DFT results

vdW-DF2 gives WNi (P4/mmm, #123) (lattice parameters set to WIr values) a net magnetic moment of 0.00 μB/atom. hybrid DFT (HSE06) predicts that ordered Mg0.75Hg0.25S (Cmmm, #65) (shear strain of +1.8% between the [100] and [010] directions) has a mean distance to the nearest neighbour of 2.614 Å, a shortest distance from Mg to its first shell of neighbours of 2.581 Å and a longest distance from Mg to its first shell of neighbours of 2.659 Å. MACE-MPA-0 (machine-learned potential) gives CaLaPt2Zn2 (P-3m1, #164) a volume of 22.0 Å³/atom. hybrid DFT (HSE06) predicts that MgY4Se7 (Cm) (+1% uniaxial strain along [010]) has a calculated band gap of 1.41 eV. DFT (r2SCAN) predicts that TaMoCuPt (Pmmm, #47) has a formation energy of -0.20 eV/atom. hybrid DFT (HSE06) gives ordered Rb1.5K0.5S (P-4m2, #115) a formation energy of -1.09 eV/atom. DFT (r2SCAN) predicts that LaAu2Zn3 (P6/mmm, #191) (lattice parameters set to LaRh2Zn3 values) has a density of states within about 0.2 eV of the Fermi level of 0.518 states/eV per atom, a Drude plasma energy (mean over directions) of 5.990 eV, a Drude plasma energy (in the basal plane) of 5.311 eV, a Drude plasma energy (along c) of 7.156 eV, a resistivity times mean free path, ρλ (mean over directions) of 10.38 10⁻¹⁶ Ω m² and a resistivity times mean free path, ρλ (in the basal plane) of 12.31 10⁻¹⁶ Ω m². r2SCAN+SOC predicts that Cd2LaS3 (P-3m1, #164) has a formation energy of -1.23 eV/atom.